1. 20-µm-thick 3C-AlGaN2 drift layer with a doping concentration of 2.5 × 10¹⁶ cm⁻³: VASP (mBJ) BV 1840 V, critical field Ec 4.36 MV/cm, log₁₀ of the tunnelling current density Jt at the breakdown voltage -8.52 A/cm², electron drift speed at breakdown 0.743 10⁷ cm/s
2. RaPdZn (space group P4/nmm), (001) surface: DFT (r2SCAN) surface energy γ 0.15 J m-2